- Fm-3m LaN(100) on C2/c Y2MoO6(100): r²SCAN+rVV10 work of separation 1.38 J/m², shortest distance across 2.41 Å, interface dipole -1.31 eV
- P21/c Pd7Se2(100) grown on R-3m CsICl2(01-12): r²SCAN+rVV10 (remark: this method failed a lab check: work of separation) work of separation 1.02 J/m²
- R-3m Pt3Te4(0001) grown on R-3m RbTbSe2(10-14): r²SCAN+rVV10 (remark: this method failed a lab check: work of separation) work of separation 0.36 J/m²
- Pnma SrCaSn(100) grown on P2/c ZnWO4(010): r²SCAN+rVV10 work of separation 1.07 J/m², shortest distance across 2.32 Å, interface dipole -1.95 eV
- R-3c AlF3(10-14) grown on Cmc21 Sr2Nb2O7(010): r²SCAN+rVV10 work of separation 0.97 J/m², shortest distance across 1.95 Å, interface dipole 4.63 eV
- I4/mcm Ta5Ge3(110) grown on Pm-3n W(110): r²SCAN+rVV10 work of separation 5.49 J/m², shortest distance across 2.51 Å, contact potential 0.00 eV
- F-43m AlSb(100) grown on I-42m Cu2CdSnTe4(001): r²SCAN+rVV10 work of separation 1.15 J/m², shortest distance across 2.53 Å, interface dipole 0.87 eV
- C2/c Cu6Sn5(001) on Im-3m Nb(110): r²SCAN+rVV10 work of separation 3.02 J/m², shortest distance across 2.54 Å, contact potential -0.25 eV
- P42/nmc Zn3P2(100) grown on R3m BaTiO3(11-20): r²SCAN+rVV10 work of separation 1.17 J/m², shortest distance across 1.95 Å, interface dipole 1.28 eV
- Bi(0001) on top of Mo2C(111) (ζ-Fe2N type): r²SCAN+rVV10 work of separation 1.92 J/m², work of adhesion (at most twice the metal's surface energy) 0.62 J/m², contact angle 0 degrees, spacing 1.42 Å
- Au(111) on top of HfN(110) (rock salt type): r²SCAN+rVV10 work of separation 3.16 J/m², work of adhesion (at most twice the metal's surface energy) 2.45 J/m², contact angle 0 degrees, spacing 2.32 Å
- Fm-3m ThN(100) grown on R-3m B(10-11): r²SCAN+rVV10 (remark: this method failed a lab check: work of separation) work of separation 3.10 J/m²